First-principles data

Calculations on tetragonal magnesium antimonide MgSb (102) [#129] with r²SCAN yield a surface energy γ of 0.15 J m-2.

Calculations on orthorhombic Ga3BO6 (110) [#62] with r²SCAN yield a surface energy γ of 1.43 J m-2.

With r²SCAN+rVV10, we obtain for the (102) surface of In2GeSe [I-42d] a surface energy γ of 0.64 J m-2.

With r²SCAN, we obtain for tetragonal intermetallic Li3ZnAl2 (100) [#141] a surface energy γ of 0.97 J m-2.

Calculations on the (001) surface of Sc4In2O [I4/mmm] with r²SCAN yield a surface energy γ of 0.77 J m-2.

Calculations on the (121) surface of Ag2BeSiS4 [I-4] with r²SCAN yield a surface energy γ of 0.54 J m-2.

With r²SCAN, we obtain for rhombohedral zirconium telluride Zr2Te3 (2-1-13) [#148] a surface energy γ of 0.49 J m-2.

With r²SCAN, we obtain for monoclinic TiYO3F (100) [#12] a surface energy γ of 0.70 J m-2.

With r²SCAN+rVV10, we obtain for orthorhombic lanthanum bismuth telluride LaBiTe (001) [#62] a surface energy γ of 0.72 J m-2.

Calculations on tetragonal Ta4SiB (211) [#124] with r²SCAN yield a surface energy γ of 3.09 J m-2.

Calculations on tetragonal intermetallic MnFe3Al4 (110) [#139] with r²SCAN yield a surface energy γ of 1.74 J m-2.

Calculations on orthorhombic yttrium molybdenum carbide YMoC2 (101) [#62] with r²SCAN yield a surface energy γ of 1.64 J m-2.

With r²SCAN+rVV10, we obtain for the (10-17) surface of Sn4GeTe4Se [R3m] a surface energy γ of 0.37 J m-2.

With r²SCAN+rVV10, we obtain for orthorhombic Li5AsSe4Br2 (110) [#38] a surface energy γ of 0.34 J m-2.

Calculations on the (111) surface of Nd3InC [Pm-3m] with r²SCAN (remark: perhaps lowered by a distortion) yield a surface energy γ of 1.07 J m-2.

Calculations on orthorhombic intermetallic SrPdPb (100) [#62] with r²SCAN yield a surface energy γ of 0.82 J m-2.

Calculations on the (101) surface of Hg2GeTe4 [I-4] with r²SCAN+D4 (remark: may be polar) yield a surface energy γ of 0.38 J m-2.

Calculations on the (101) surface of CaPdBi2 [P4/nmm] with r²SCAN yield a surface energy γ of 0.53 J m-2.

With r²SCAN, we obtain for B20 CrSi (110) a surface energy γ of 2.03 J m-2.

Calculations on orthorhombic intermetallic Li10BaMg2 (010) [#69] with r²SCAN yield a surface energy γ of 0.46 J m-2.

Calculations on rhombohedral Ca4SiO6 (10-10) [#167] with r²SCAN yield a surface energy γ of 1.07 J m-2.

With r²SCAN, we obtain for the (105) surface of Cu2MgSiSe4 [I-42m] a surface energy γ of 0.44 J m-2.

Calculations on cubic In4SbP3 (211) [#215] with r²SCAN+rVV10 yield a surface energy γ of 0.88 J m-2.

Calculations on tetragonal thallium manganese tin telluride Tl2MnSnTe4 (321) [#121] with r²SCAN (remark: may be polar) yield a surface energy γ of 0.27 J m-2.

Calculations on Ni2In-type GaPtMn (10-13) with r²SCAN yield a surface energy γ of 1.33 J m-2.

Calculations on the (110) surface of perovskite PbRuO3 [Pnma] with r²SCAN yield a surface energy γ of 0.89 J m-2.

Calculations on D019 InTi3 (10-10) [#194] with GGA-PBEsol yield a surface energy γ of 1.85 J m-2.

Calculations on monoclinic nickel iridium silicide NiIr3Si2 (100) [#11] (spin-unpolarized) with r²SCAN yield a surface energy γ of 2.16 J m-2.

Calculations on monoclinic magnesium zinc oxide Mg5ZnO6 (131) [#12] with r²SCAN+U yield a surface energy γ of 1.05 J m-2.

With r²SCAN, we obtain for cubic lanthanum scandium gallium oxide La3Sc2Ga3O12 (100) [#230] (remark: may be polar) a surface energy γ of 1.53 J m-2.

Calculations on the (11-2) surface of Na13Cd2 [P-1] with r²SCAN+rVV10 yield a surface energy γ of 0.31 J m-2.

With r²SCAN+rVV10, we obtain for the (110) surface of Na3SbS3 [P213] (remark: perhaps lowered by a distortion) a surface energy γ of 0.39 J m-2.